Computed values

cubic CdSe(110)/rhombohedral Ga7Te10(01-12) junction; r2SCAN+rVV10 with HSE06 band edges; VBO (CdSe relative to Ga7Te10): -0.83 eV; CBO (CdSe relative to Ga7Te10): -0.93 eV
rhombohedral BaTiO3(11-20)/monoclinic Sb2AsS2(20-1) junction; r2SCAN+rVV10 with HSE06 band edges; VBO (BaTiO3 relative to Sb2AsS2): -3.09 eV; CBO (BaTiO3 relative to Sb2AsS2): -0.03 eV
tetragonal AgAuF4(100)/anosovite-type Ta3N5(110) junction; r2SCAN+rVV10 with HSE06 band edges; VBO (AgAuF4 relative to Ta3N5): -0.63 eV; CBO (AgAuF4 relative to Ta3N5): -0.57 eV
Cmcm AgCuS(100) on I41/amd BaCu2O2(112); r2SCAN+rVV10 with HSE06 band edges; VBO (AgCuS relative to BaCu2O2): 1.29 eV; CBO (AgCuS relative to BaCu2O2): -0.16 eV
Cm AlGa3N4(010) [wurtzite (11-20)] on Cmcm InI(010); r2SCAN+rVV10 with HSE06 band edges; VBO (AlGa3N4 relative to InI): -1.52 eV; CBO (AlGa3N4 relative to InI): 0.80 eV
tetragonal Ga2AsP(100) [zincblende (110)]/cubic ZnS(110) junction; r2SCAN+rVV10 with HSE06 band edges (remark: not checked against measurements); VBO (Ga2AsP relative to ZnS): 1.46 eV; CBO (Ga2AsP relative to ZnS): -0.18 eV
β-Li3Sb(100)/B1 MgO(100) junction; r2SCAN+rVV10 with HSE06 band edges; VBO (Li3Sb relative to MgO): 4.34 eV; CBO (Li3Sb relative to MgO): -1.32 eV
P63mc CdS(11-20) on Pnma P2O5(100); r2SCAN+rVV10 with HSE06 band edges; VBO (CdS relative to P2O5): 4.47 eV; CBO (CdS relative to P2O5): -0.95 eV
tetragonal InGaAs2(100) [zincblende (110)]/cubic BeS(110) junction; r2SCAN+rVV10 with HSE06 band edges; VBO (InGaAs2 relative to BeS): 1.71 eV; CBO (InGaAs2 relative to BeS): -1.81 eV
tetragonal HgCdTe2(100) [zincblende (110)]/tetragonal Ga2AsP(100) [zincblende (110)] junction; r2SCAN+rVV10 with HSE06 band edges; VBO (HgCdTe2 relative to Ga2AsP): 0.16 eV; CBO (HgCdTe2 relative to Ga2AsP): -1.16 eV
orthorhombic AlGaN2(010) [wurtzite (10-10)]/cubic BaS(100) junction; r2SCAN+rVV10 with HSE06 band edges; VBO (AlGaN2 relative to BaS): -0.42 eV; CBO (AlGaN2 relative to BaS): 0.90 eV
Pnma CaTiO3(010) on Fm-3m Na2S(111); r2SCAN+rVV10 with HSE06 band edges; VBO (CaTiO3 relative to Na2S): -1.75 eV; CBO (CaTiO3 relative to Na2S): -1.41 eV
zinc-blende BN(100)/tetragonal Ba2CaWO6(001) junction; r2SCAN+rVV10 with HSE06 band edges; VBO (BN relative to Ba2CaWO6): 1.90 eV; CBO (BN relative to Ba2CaWO6): 3.45 eV
monoclinic Nb2O5(100)/palmierite-type Ba3V2O8(0001) junction; r2SCAN+rVV10 with HSE06 band edges; VBO (Nb2O5 relative to Ba3V2O8): -0.66 eV; CBO (Nb2O5 relative to Ba3V2O8): -1.90 eV
Ia-3 Sc2O3(110) on Pm-3m Ca3SnO(110); r2SCAN+rVV10 with HSE06 band edges; VBO (Sc2O3 relative to Ca3SnO): -4.82 eV; CBO (Sc2O3 relative to Ca3SnO): 0.63 eV
P-4m2 AlInAs2(001) [zincblende (100)] on F-43m ZnSe(100), fit 2; r2SCAN+rVV10 with HSE06 band edges (remark: not checked against measurements); VBO (AlInAs2 relative to ZnSe): 0.48 eV; CBO (AlInAs2 relative to ZnSe): -0.46 eV
orthorhombic BaB2Se6(001)/cubic Cs2TeCl6(100) junction; r2SCAN+rVV10 with HSE06 band edges; VBO (BaB2Se6 relative to Cs2TeCl6): 0.29 eV; CBO (BaB2Se6 relative to Cs2TeCl6): -0.31 eV
orthorhombic ZrGeTe4(010)/α-SrTa2O6(001) junction; r2SCAN+rVV10 with HSE06 band edges; VBO (ZrGeTe4 relative to SrTa2O6): 2.78 eV; CBO (ZrGeTe4 relative to SrTa2O6): -1.39 eV
tetragonal AgInS2(110)/cubic InSb(110) junction; r2SCAN+rVV10 with HSE06 band edges; VBO (AgInS2 relative to InSb): -1.23 eV; CBO (AgInS2 relative to InSb): 0.13 eV
cubic ZnGa2O4(110)/cubic BAs(110) junction; r2SCAN+rVV10 with HSE06 band edges; VBO (ZnGa2O4 relative to BAs): -3.39 eV; CBO (ZnGa2O4 relative to BAs): -0.73 eV
cubic Ba2MgWO6(110)/tetragonal AlInP2(112) [zincblende (110)] junction; r2SCAN+rVV10 with HSE06 band edges; VBO (Ba2MgWO6 relative to AlInP2): -2.75 eV; CBO (Ba2MgWO6 relative to AlInP2): -0.65 eV
tetragonal InGaAs2(100) [zincblende (110)]/chalcopyrite CuAlTe2(110) junction; HSE06 hybrid DFT (remark: not checked against measurements); VBO (InGaAs2 relative to CuAlTe2): -0.01 eV; CBO (InGaAs2 relative to CuAlTe2): -1.54 eV
cubic GaSb(110)/chalcopyrite CuAlTe2(110) junction; r2SCAN+rVV10 with HSE06 band edges; VBO (GaSb relative to CuAlTe2): 0.76 eV; CBO (GaSb relative to CuAlTe2): -0.74 eV
tetragonal InGaAs2(112) [zincblende (110)]/cubic AlAs(110) junction; r2SCAN+rVV10 with dielectric-dependent hybrid r2SCAN band edges (remark: not checked against measurements); VBO (InGaAs2 relative to AlAs): 0.80 eV; CBO (InGaAs2 relative to AlAs): -0.85 eV